Simulation summary

LDA run on mercury boride Hg2B (P-3m1) (remark: without LO-TO splitting) finished: top optical phonon = 520 cm-1
r²SCAN run on ordered Mg0.25Cd0.25Zn0.5Se (P-42m) (remark: without LO-TO splitting) finished: top optical phonon = 298 cm-1
r2SCAN+D3(BJ) run on ordered MgBr0.5I1.5 (Pm), +1.5% uniaxial strain along [010] (remark: without LO-TO splitting) finished: top optical phonon = 271 cm-1
PET-OMAD-S (machine-learned potential) run on BaMgPd2Ag2 (P-3m1) (remark: without LO-TO splitting) finished: top optical phonon = 205 cm-1
PET-OMat-S (machine-learned potential) run on Ti3RhCo2 (P4/mmm) (remark: without LO-TO splitting) finished: top optical phonon = 273 cm-1
GGA-PBEsol run on A15 V3Sn (remark: without LO-TO splitting) finished: top optical phonon = 264 cm-1
GGA-PBEsol run on AgIn5 intermetallic (P4/mmm) (remark: without LO-TO splitting) finished: top optical phonon = 116 cm-1
PET-OMAD-S (machine-learned potential) run on Ir2AuZn3 (P4/mmm) (remark: without LO-TO splitting) finished: top optical phonon = 224 cm-1
PET-OMAD-S (machine-learned potential) run on Ta2Nb2CN (Pm) (remark: without LO-TO splitting) finished: top optical phonon = 684 cm-1
HSE run on Ti3ReNi2 intermetallic (P4/mmm), +3% uniaxial strain along [100] (remark: without LO-TO splitting) finished: top optical phonon = 337 cm-1
r²SCAN run on PtAu5 intermetallic (C2/m), at 8 GPa (remark: without LO-TO splitting) finished: top optical phonon = 174 cm-1
r²SCAN run on Nb4Mn intermetallic (I4/m), +3% biaxial strain in the (001) plane (remark: without LO-TO splitting) finished: top optical phonon = 239 cm-1
GGA-PBEsol run on BaIrZnIn (R3m) (remark: without LO-TO splitting) finished: top optical phonon = 197 cm-1
PET-MAD-S 1.6+D3(BJ) (machine-learned potential) run on PSF3 (Pmn21), at 1 GPa (remark: without LO-TO splitting) finished: top optical phonon = 947 cm-1
LDA run on lead tin zinc telluride PbSnZn2Te4 (C2/m) (remark: without LO-TO splitting) finished: top optical phonon = 134 cm-1
GGA-PBEsol run on indium gallium aluminum antimonide InGaAlSb3 (Cm) (remark: without LO-TO splitting) finished: top optical phonon = 307 cm-1
GGA-PBEsol run on HfSnO4 (I41/amd) (remark: without LO-TO splitting) finished: top optical phonon = 835 cm-1
LDA run on H5NCl2 (Imm2), at 8 GPa (remark: without LO-TO splitting) finished: top optical phonon = 3147 cm-1
r²SCAN run on titanium platinum silicide TiPtSi (F-43m) (remark: without LO-TO splitting) finished: top optical phonon = 294 cm-1
r²SCAN run on Bi2GeO5 (Cmc21), +0.75% biaxial strain in the (100) plane (remark: without LO-TO splitting) finished: top optical phonon = 858 cm-1
GGA-PBEsol run on lead tantalum oxide Pb3Ta2O8 (R-3m) (remark: without LO-TO splitting) finished: top optical phonon = 875 cm-1
HSE run on AuBiOS (Cmme) (remark: without LO-TO splitting) finished: top optical phonon = 440 cm-1
GGA-PBEsol run on CrB-type ScSi (Cmcm), at 5 GPa (remark: without LO-TO splitting) finished: top optical phonon = 426 cm-1
PET-OMat-S (machine-learned potential) run on rubidium silver thorium sulfide Rb2Ag2ThS4 (C2/m) (remark: without LO-TO splitting) finished: top optical phonon = 274 cm-1